Calculated properties

a (111) superlattice of perovskite SrTiO3 and CaTiO3, 3 and 1 cation planes in turn, stress-free, space group R3, pseudocubic axes a ≤ b ≤ c by DFT (PBEsol) (remark: the same calculation in r2SCAN+rVV10 missed its lab check; functionals disagree on how polar it is; the cell is polar, so this may be a frozen ferroelectric's response; omits the quantum motion that keeps real SrTiO3 non-polar) -> soft-mode fraction of the ionic dielectric constant along c 0.24